First-principles data

Ga2TeS (space group C2/m) / rVV10 (remark: doubtful: the gap is so narrow that the bands may be inverted) / directionally averaged hole effective mass (harmonic mean): 0.126 m0